{"compound": "amorphous InGaZnO4 (a-InGaZnO4)", "system": "H atom (of a hydroxyl; nearest O at 1.005 and 1.70 Å; its O has Ga at 1.89 Å (which has 4 O), Ga at 1.89 Å (4 O)) at interstitial H (charge +1; as a hydroxyl; nearest metals Ga at 2.4 Å, Zn at 2.6 Å, Ga at 2.6 Å, Ga at 3.1 Å and Zn at 3.1 Å)", "method": "LAK on r2SCAN geometries", "remark": "such values missed their lab check, which had only other elements; a learned potential made the glass", "quadrupole coupling C_Q of ²H [MHz]": 0.182, "field-gradient asymmetry η": 0.11}